Within DFT (r2SCAN), Sr2ZnIn (space group Fm-3m) is found to have a nearest-neighbour bond length d(Sr–In) of 3.45 Å and a nearest-neighbour bond length d(Sr–Zn) of 3.45 Å. Within r²SCAN+rVV10 shifted to the HSE06 gap, KSbI4 (space group C2/m) is found to have a theoretical E_onset − Eg of 0.27 eV, a direct absorption onset at α = 10 μm⁻¹ of 2.76 eV, a direct absorption coefficient at 589 nm of 0.00 per μm and a photovoltaic efficiency limit of a 0.5 μm film from direct optical transitions of 14.3 %. The 237Np Mössbauer spectrum of Rb2NaNp3O12 (space group R-3m) was studied in DFT (r2SCAN), where its Np isomer shift relative to NpAl2 equals -80 mm/s, its Np quadrupole coupling constant equals 214.57 mm/s, its Vzz at the Np nucleus equals 110 ×10²¹ V/m² and its Np quadrupolar asymmetry parameter ηQ equals 0.26. Fe2CrO5 (space group C2/c) was studied in r²SCAN+U, where its Vzz at the Fe nucleus equals -3.32 ×10²¹ V/m², its Fe quadrupolar asymmetry parameter ηQ equals 0.98, its Vzz at the Cr nucleus equals -7.77 ×10²¹ V/m², its Cr quadrupolar asymmetry parameter ηQ equals 0.88, its magnitude of e²qQ/h at the Cr site equals 28.2 MHz and its highest pure quadrupole resonance frequency of chromium equals 15.8 MHz.